Simulation summary

Formula & Space group & System & Method & Remark & Result \\
\hline
BaMg$_2$PtAg(001) slab & I4mm & Ag termination above 2 Mg & r²SCAN & - & E$_{vac}$ − E$_F$ 3.7 eV \\
Ba$_2$CaF$_6$ & Immm & $\mathrm{Nd_{Ca}}$ defect & HSE06 & 4f levels left out & (0/+) charge transition level above the VBM 7.85 eV; (0/+) charge transition level below the CBM 0.81 eV \\
4H-Ge & P63/mmc & interstitial H, in the growth that favours it most & r2SCAN with HSE06 band edges & - & formation energy with the Fermi level at midgap 2.08 eV \\
tetragonal LaVO$_4$ & - & vanadium self-interstitial, in the growth that favours it most & r2SCAN with HSE06 band edges & - & formation energy at the VBM for charge state +5 -9.34 eV; formation energy at the VBM for charge state +4 -8.93 eV; formation energy at the VBM for charge state +3 -7.07 eV; formation energy at the VBM for charge state +2 -5.40 eV; formation energy at the VBM for charge state 0 1.97 eV \\
Hf$_2$Ti$_2$N$_3$(31$\bar{1}$) slab & C2/m & Ti termination above Hf$_2$N$_3$ & r²SCAN & - & direction-averaged surface stress (tensile positive) 3.5 N/m \\
hexagonal GaN & - & $\mathrm{Ga_{i}}$-$\mathrm{Cd_{Ga}}$ complex & HSE06 & - & spin magnetic moment in the +2 charge state 0 Bohr magnetons; spin magnetic moment in the 0 charge state 0 Bohr magnetons \\
LiCuCO$_3$ & P2$_1$/c & $\mathrm{Cu_{Li}}$ defect, in the growth that favours it most & r2SCAN with HSE06 band edges & - & formation energy with the Fermi level at midgap 0.74 eV \\
Pd$_7$Ga$_3$(11$\bar{2}$) slab & C2/m & Pd$_2$Ga termination above Pd & r²SCAN & - & perpendicular relaxation of the outermost palladium atoms away from the slab's central plane -0.09 Å; perpendicular relaxation of the outermost gallium atoms away from the slab's central plane -0.05 Å \\